polar orthorhombic (Pca21) Hf0.5Zr0.5O2 with Sc on 12.5% of the cation sites and W on 6.25% of the cation sites, stress-free, one quasi-random Hf13Zr13Sc4W2O64 cell | DFT-PBEsol (remark: not checked against measurements) | Hill bulk modulus: 189 GPa | Hill shear modulus: 99 GPa
α-Al2O3 in R-3c, Zn on Al's site, net spin 1 μB at charge 0 and 0 μB at charge -1 | DD-r²SCAN (remark: such values missed their lab check) | relaxation energy (charge 0, from the geometry of charge -1): 1.19 eV | Huang Rhys factor (charge 0, from the geometry of charge -1): 18 | effective phonon energy (charge 0, along the 0/-1 configuration coordinate): 55 meV | relaxation energy (charge -1, from the geometry of charge 0): 1.59 eV | Huang Rhys factor (charge -1, from the geometry of charge 0): 23 | effective phonon energy (charge -1, along the 0/-1 configuration coordinate): 61 meV
a-Ga₂O₃, O atom (bonded to 3 Ga; 3.31 Å from the defect) at an O vacancy holding one H (charge +1; as H on metal; the missing O was bonded to 3 Ga; nearest metals Ga at 1.7 Å, Ga at 2.1 Å, Ga at 2.3 Å, Ga at 3.3 Å and Ga at 3.3 Å) | HSE06 on r²SCAN geometries (remark: such values missed their lab check; a learned potential made the glass) | quadrupole coupling C_Q of ¹⁷O: 5.90 MHz
surface reaction SiH(CH₃)₃_ads → SiH(CH₃)₂_ads + CH₃_ads on Ru(0001) with a F precoverage of 11.8 × 10¹⁴ atoms/cm², cell cross-section 1.02 nm^2 | rev-vdW-DF2 (remark: this method missed its lab check on clean surfaces' barriers; only an estimate, as no saddle converged) | activation barrier from the adsorbed reactant: 1.84 eV | energy of the transition state relative to the gas-phase reactant: 0.94 eV
ZrSiO4 in I41/amd, P on Si's site next to P on Si's site, charge +1, spin 1/2, about Cs symmetry, nucleus: P with 4 O at 1.53 to 1.55 Å, part of the defect, 3.02 Å from the atom with the most spin | DD-PBE0 on HSE06 geometries (remark: this charge is never the stable one; the isotropic part lacks core polarization) | isotropic ³¹P hyperfine coupling a: 0.43 MHz | axial ³¹P hyperfine coupling b (A∥ = a + 2b): 0.85 MHz
cubic boron arsenide in F4̄3m, interstitial Ti (Tiᵢ) diffusion, path: the lowest for long-range travel, charge +1 | DFT-r2SCAN (remark: a change of spin could lower the barrier; not checked against measurements) | migration barrier: 3.33 eV | migration volume (positive if pressure raises the barrier): 6.7 Å³ | slope of the migration barrier with tensile biaxial strain in the (001) plane (minimum over orientations): -99 meV/% | slope of the migration barrier with tensile biaxial strain in the (001) plane (maximum over orientations): -72 meV/% | slope of the migration barrier with tensile strain under uniaxial stress along [110] (minimum over orientations): -123 meV/% | slope of the migration barrier with tensile strain under uniaxial stress along [110] (maximum over orientations): 52 meV/%
fluorinated monoclinic HfO₂(001) with 7.6 × 10¹⁴ bridging F atoms/cm², Si atom (bonded to 3 H and Si; 2.1 Å above the adsorbate-free surface's top heavy atom) of intact adsorbed Si2H6, surface coverage 0.95 nm⁻² | PBEsol ΔSCF on r²SCAN+rVV10 geometries (remark: not checked against measurements; one of several forms of this termination; the surface is metastable, as it has a lower form) | core-level Si 2p3/2 binding-energy shift (relative to Si bonded to 3 H and Si in gaseous Si2H6): -0.38 eV
amorphous In-Ga-Zn oxide (In:Ga:Zn = 2:1:3), O atom (bonded to 1 In, 2 Ga and 1 Zn; 2.96 Å from the defect) at an O vacancy holding one H (charge -1; as H on metal; the missing O was bonded to 3 In; nearest metals In at 2.1 Å, In at 2.6 Å, In at 2.6 Å, Ga at 2.6 Å and Ga at 3.1 Å) | HSE06 on r²SCAN geometries (remark: such values missed their lab check; a learned potential made the glass; the structure isn't a minimum in HSE06; it may ionize in a larger cell; metals trap two of the electrons, and in HSE06 such forms are almost never as stable as charge +1) | quadrupole coupling C_Q of ¹⁷O: -2.43 MHz
SiH(CH₃)₃ + SiF₂ → CH₃SiH(CH₃)SiF₂CH₃ (insertion, gas phase) | PBE0-D3(BJ)//ωB97X-D3(BJ) (remark: the same calculation in ωB97M-V missed its lab check on activation energies) | activation enthalpy at 298 K (from separated reactants, singlet path): 104.5 kJ/mol
H-terminated Si(100)-(2×1) (one H per dimer atom), O atom (in C5H7CuO2; bonded to C and Cu; one of 2 alike) of the adsorbed product of the step Si-H* + Cu(acac)2 → Si-Cu(acac)* + Hacac, surface coverage 0.85 nm⁻² | r²SCAN ΔSCF on r²SCAN+rVV10 geometries (remark: not checked against measurements; the product may have lower forms) | core-level O 1s binding-energy shift (relative to O bonded to 2 H in gaseous H2O): -4.13 eV | initial-state part of the O 1s shift (relative to O bonded to 2 H in gaseous H2O): 0.15 eV | final-state (screening) part of the O 1s shift (relative to O bonded to 2 H in gaseous H2O): -4.28 eV
Co_n (n = 2) on an α-cristobalite SiO₂(101) slab carrying 4.9 surface NH₂ groups/nm², most stable isomer lying flat on the surface | r²SCAN+rVV10 (remark: may include a change of the surface itself; the surface is metastable, as it has a lower form) | shortest Co-Co distance within the cluster: 2.24 Å | shortest distance to a surface N atom: 2.09 Å | net Bader charge on the cluster: 0.01 e | net Hirshfeld spin moment on the cluster: 4.0 μB | adhesion energy against the free cluster frozen in this shape (positive if bound): 1.78 eV
amorphous In-Ga-Zn-O (In:Ga:Zn = 1:3:6), O atom (neighbours Zn at 2.04 Å (which has 5 O), Zn at 2.07 Å (4 O), In at 2.08 Å (5 O), Zn at 2.15 Å (4 O); 2.41 Å from the defect) at an O vacancy (charge +2; the missing O was bonded to 1 In and 3 Zn; nearest metals Zn at 2.2 Å, Zn at 2.2 Å, Zn at 2.3 Å, In at 2.4 Å and Zn at 3.0 Å) | r²SCAN with half a core hole (remark: such values missed their lab check; a learned potential made the glass; includes a lasting rearrangement of the glass) | shift of the onset of the O K-edge absorption (relative to the same atom without the defect): -0.26 eV | shift of the centroid of the O K-edge absorption (relative to the same atom without the defect): 0.15 eV
interstitial Ni in amorphous MgAl₂O₄, EF at midgap | r²SCAN+rVV10 on r²SCAN geometries (remark: not checked against measurements; a learned potential made the glass) | most stable charge state: 1 e
cassiterite (tin dioxide), substitutional Zn on the Sn site paired with substitutional Nb on the Sn site, charge 0, spin 1/2, about Cs symmetry, nucleus: Sn with 6 O at 2.01 to 2.08 Å, 4.7 Å from the atom with the most spin | DFT-HSE06 | net spin on the atom (in its Voronoi cell): 0.000 electrons
free monolayer of h-BN, recoil ejection of B from the surface, kick along the outward normal to the B atom, which has 3 B-N bonds to the surface and is outermost, 4.06 nm² cell at 0 K | RPBE on r²SCAN geometries (remark: not checked against measurements) | frozen-atom removal energy (to take neutral B far away with every atom frozen): 15.95 eV
hexagonal niobium disilicide (NbSi₂) in P6₂22, Pd diffusing by the vacancy mechanism, on the Si sublattice, in a pair with one Si vacancy | PBEsol on r²SCAN geometries (remark: the same calculation in r2SCAN missed its lab check) | activation energy of diffusion at a fixed vacancy concentration: 0.65 eV
O vacancy near the interface of Al₂O₃ on cation-terminated In₀.₅Ga₀.₅As(001), 5.8 Å into the amorphous Al2O3 from interface 1, the upper cation-terminated (001) face of In0.5Ga0.5As against Al2O3, total charge 0, reaction: the O vacancy + H2 → 2 H on its cations | DFT-r2SCAN (remark: one path at one site in one model; the H2 is bound to the site; not checked against measurements) | energy of the initial state relative to the neutral site alone and H2 in the gas: 0.93 eV | energy of the transition state relative to the neutral site alone and H2 in the gas: 0.97 eV | energy of the final state relative to the neutral site alone and H2 in the gas: -1.02 eV
amorphous In-Zn oxide (In:Zn = 2:1), O atom (bonded to 2 In and 2 Zn; 3.61 Å from the defect) at an O vacancy (charge 0; the missing O was bonded to 3 In; nearest metals In at 1.7 Å, In at 2.3 Å, In at 2.5 Å, In at 3.0 Å and In at 3.2 Å) | DFT-r2SCAN (remark: not checked against measurements; a learned potential made the glass; the structure isn't a minimum in HSE06; with the core hole its sign may differ) | initial-state O 1s binding-energy shift (relative to its element's mean in the defect-free film): 0.53 eV | initial-state O 1s binding-energy shift (relative to the same atom without the defect): -0.10 eV
monoclinic ZrO2 in P21/c, C on O's site next to Y on Zr's site, charge 0, spin 1/2, on the O site with 3 Zr at a mean 2.09 Å, about C1 symmetry, nucleus: Zr with 6 O at 2.09 to 2.31 Å and 1 C at 2.25 Å, 2.25 Å from the atom with the most spin | DD-PBE0 on HSE06 geometries (remark: the isotropic part is numerically unsure by about 3 MHz; the isotropic part lacks core polarization) | isotropic ⁹¹Zr hyperfine coupling a: 11.2 MHz
gas-phase ion-pair formation e⁻ + Y(NMe2)2(OH) → Y(NMe2)(OH)⁺ + NMe2⁻ + e⁻ | CCSD(T)//ωB97X-D3(BJ) (remark: not checked against measurements) | thermochemical threshold energy at 0 K: 8.46 eV
initially bare wurtzite ZnO(10-10), then modified (O replaced by 2 Cl: 1.5 per nm²), recoil ejection of ZnCl from the surface, kick along the outward normal to the group ZnCl as a whole with ligands that it shared with its neighbours, which has 2 Zn-O, 1 Zn-Cl and 2 Cl-Zn bonds to the surface and whose Zn lies 2.85 Å below the highest atom, 1.34 nm² cell at 0 K | DFT-r2SCAN | mean length of its Zn-O bonds to the surface (before the kick): 1.94 Å | length of its Zn-Cl bond to the surface (before the kick): 2.31 Å | mean length of its Cl-Zn bonds to the surface (before the kick): 2.51 Å | Zn-Cl bond length within the group (before the kick): 2.32 Å | total Bader charge of the group (before the kick): 0.60 e | Bader charge of the kicked Zn (before the kick): 1.21 e
HZO (HfZrO₄) in Pc, substitutional Ta on the Hf site paired with substitutional F on the O site, polar orthorhombic phase, Hf and Zr in alternate (001) planes, charge -1, spin 1/2, on the O site with 2 Hf and 2 Zr at a mean 2.19 Å, about C1 symmetry, nucleus: Zr with 7 O at 2.04 to 2.31 Å, 3.17 Å from the atom with the most spin | DFT-HSE06 (remark: not checked against measurements; this charge is never the stable one) | quadrupole coupling eQVzz/h of ⁹¹Zr: -25.8 MHz | field-gradient asymmetry η: 0.31
the reaction AlH2(N(CH3)3)* → AlH(N(CH3)3)* + H* on Al-terminated D023-ZrAl3(110) | harmonic transition-state theory on optB88-vdW//rev-vdW-DF2 (remark: the same calculation in rev-vdW-DF2 missed its lab check on barriers) | log10 of the forward rate constant in s⁻¹ (200 °C): 9.9 | log10 of the forward rate constant in s⁻¹ (300 °C): 10.5 | log10 of the forward rate constant in s⁻¹ (400 °C): 11.0 | log10 of the backward rate constant in s⁻¹ (300 °C, per site at unit coverages): 11.6
MgSiO₃ (amorphous), one H2O molecule, at one cell's bottleneck, in a ring of 2 Mg, 5 Si and 7 O atoms, centred 1.65 Å from the nearest atom of the undisturbed glass, closest contact H to O 1.65 Å, at the transition state | r²SCAN+rVV10 (remark: a learned potential made the glass; for the intact gas, which may also react with the glass; a lower path may be missing) | harmonic wavenumber of the guest with the glass held still (7th highest mode): 380 cm-1 | harmonic wavenumber of the guest with the glass held still (8th highest mode): 320 cm-1
hexagonal tantalum diboride (TaB₂) in P6/mmm, Ga diffusing by the vacancy mechanism, on the Ta sublattice, in a pair with one Ta vacancy | optB86b-vdW on r²SCAN geometries (remark: not checked against measurements) | solute-vacancy binding energy (positive if they attract): 0.26 eV
FeSi-type RuSi in P213, interstitial Ar | DFT-HSE06 (remark: a lower state may be missing; the carriers may be the host's own; a charge may not be stable; a further charge may be stable; this method missed its lab check) | highest stable charge: 2 e
antipolar orthorhombic (Pbca) Hf0.5Zr0.5O2 with Sr on 3.12% of the cation sites and compensating vacancies on 1.56% of the O sites, clamped to the polar phase's (111) plane at 0% biaxial strain, in its own lowest orientation, one quasi-random Zr16Hf15SrO63 cell | DFT (LDA) (remark: not checked against measurements) | shortest edge of the pseudocubic cell: 4.987 Å | middle edge of the pseudocubic cell: 5.044 Å | longest edge of the pseudocubic cell: 5.208 Å
amorphous GeSe2, one HF molecule, at one cell's bottleneck, centred 2.07 Å from the nearest atom of the undisturbed glass, closest contact H to Se 2.05 Å | r²SCAN+rVV10 (remark: a learned potential made the glass; a lower path may be missing) | length of the hop over the barrier: 4.4 Å | largest net move of an atom of the glass in the hop over the barrier: 0.5 Å | barrier of that single hop from its shallower side (at coarser settings): 0.36 eV | barrier of that single hop from its deeper side (at coarser settings): 0.58 eV
rock salt magnesium oxide, substitutional Li on the Mg site paired with substitutional B on the Mg site, charge -1, spin 1/2, about Cs symmetry, nucleus: O with 1 B at 1.58 Å and 5 Mg at 2.08 to 2.36 Å, 1.58 Å from the atom with the most spin | DFT-HSE06 | principal ¹⁷O hyperfine value (smallest in size): -61.9 MHz | principal ¹⁷O hyperfine value (middle in size): -62.1 MHz | principal ¹⁷O hyperfine value (largest in size): -78.6 MHz | core-polarization part of the isotropic ¹⁷O hyperfine coupling: 2.32 MHz
a-InGaZnO₄ surface at a coverage of 6.9 OH/nm², band of the W-F stretch of F bonded to W (mixed with the bend of OH bonded to two Zn; the lower in wavenumber of 2 such; one mode per cell) at the reacting site before the step O-H* + O-WF5* → (O)2WF4* + HF (earlier: WF6 binds at O-H and loses F as HF), supercell cross-section 1.2 nm² | rev-vdW-DF2 (remark: such values missed their lab check in r2SCAN+rVV10; one small patch, and a learned potential made the glass) | harmonic wavenumber: 593 cm-1
zinc blende indium phosphide in F4̄3m, interstitial Au (Auᵢ) diffusion, path: the lowest for long-range travel, charge +1 | DFT-PBEsol | migration barrier: 0.59 eV
Si–N bond scission by aqueous HF/HCl in the SiN_x model cluster Si(NH₂)(OH)₂-NH₂, 3 additional explicit water molecules, 1 M preassociated etchant, associative pathway | LC-ωPBE-D3(BJ)/SMD//B3LYP-D4 (remark: this method missed its lab check; ωB97M-V's Si-N barriers are far below those from measured etch rates) | Gibbs energy barrier at 25 °C (largest rise from the reactants or any minimum reached first): 45.3 kJ/mol | log10 of the Eyring rate per bond in s⁻¹ (25 °C, 1 mol/L of preassociated etchant): 4.9